BEEF-vdW predicts that InTe (space group Fm-3m) has a density of states within about 0.2 eV of the Fermi level of 0.560 states/eV per atom and a mean Fermi velocity of 8.309 10⁵ m/s. BLYP predicts that LaPdSi2 (space group Cmcm) ((001) plane strained biaxially by +2.25%) has a density of states within about 0.2 eV of the Fermi level of 0.438 states/eV per atom. DFT-LDA predicts that Au2SnBi (space group P-6m2) (remark: doubtful: the average over energy may be far from the value at the Fermi level itself, and can even change the other way) has a density of states within about 0.2 eV of the Fermi level of 0.398 states/eV per atom. GGA-PBEsol gives In2Se (space group P-3m1) a density of states within about 0.2 eV of the Fermi level of 0.308 states/eV per atom, a mean Fermi velocity of 9.036 10⁵ m/s and an energy relative to the Pnnm structure of -63.01 meV/atom. PBEsol+U predicts that CeY2In3 (space group P4/mmm) has a density of states within about 0.2 eV of the Fermi level of 1.647 states/eV per atom, a spin polarisation near the Fermi level of 48.64 % and a largest spin moment on one atom of 0.686 μB. GGA-PBEsol gives NiF3 (space group Pm-3m) (on the lattice of TiF3) a density of states within about 0.2 eV of the Fermi level of 1.536 states/eV per atom, a mean Fermi velocity of 1.666 10⁵ m/s, a spin polarisation near the Fermi level of -77.16 %, a largest spin moment on one atom of 1.146 μB, a Poisson's ratio (Hill average) of 0.010 and a longitudinal speed of sound in a polycrystal of 4.942 km/s. GGA-PBEsol gives MgLaNi2Sb2 (space group P-3m1) a density of states within about 0.2 eV of the Fermi level of 0.517 states/eV per atom. r²SCAN gives Fe4CoBi4 (space group I4/m) (on the lattice of Fe4CoSb4) a density of states within about 0.2 eV of the Fermi level of 0.431 states/eV per atom, a spin polarisation near the Fermi level of -1.83 % and a largest spin moment on one atom of 2.778 μB. AM05 predicts that La2TiZnAs2O2 (space group P-4m2) (+1.5% [100] uniaxial strain) has a density of states within about 0.2 eV of the Fermi level of 0.557 states/eV per atom. HSE predicts that Mo7RhNi2 (space group P3m1) (lattice parameters set to Ru7RhNi2 values) has a density of states within about 0.2 eV of the Fermi level of 0.711 states/eV per atom. MVS predicts that Rh2RuAl4 (space group R3m) ((0001) plane strained biaxially by +2%) (remark: doubtful: the average over energy may be far from the value at the Fermi level itself, and can even change the other way) has a density of states within about 0.2 eV of the Fermi level of 0.659 states/eV per atom. LAK predicts that GaAlNSb (space group P2/m) (remark: doubtful) has a density of states within about 0.2 eV of the Fermi level of 0.193 states/eV per atom. MS-PBEl gives Mn6C (space group P-31m) a density of states within about 0.2 eV of the Fermi level of 0.993 states/eV per atom. DFT-LDA gives Cr4Co2CAs (space group P-3m1) (lattice parameters set to Cr4Zn2CAs values) a density of states within about 0.2 eV of the Fermi level of 1.227 states/eV per atom and a largest spin moment on one atom of 0.000 μB. GGA-PBEsol predicts that SnPbGe2 (space group Pmc21) has a density of states within about 0.2 eV of the Fermi level of 0.100 states/eV per atom. TPSS predicts that NbSi2O6 (space group P-31m) (lattice parameters set to NbGe2O6 values) has a density of states within about 0.2 eV of the Fermi level of 0.643 states/eV per atom.